Crystal, Symmetry, Case, Method, "Calculated direct gap E_g,dir [eV]"
SnHfO4, R-3m, -, DFT (PBE), 2.801
SnSi5C6, P3m1, at 6 GPa, HSE06@PBE, 3.320
GeSi3, R3m, "+4.5% (0001) biaxial strain, out-of-plane dimension fixed", HSE06@PBE, 0.681
cubic perovskite PbCsI3, -, -, WC, 1.215